crystal & space group & system & method & calculated direct band gap [eV] \\
\hline
Pb3CdSSe3 & Cm & (010) surface, 6.3 Å film & HSE06 hybrid DFT & 1.128 \\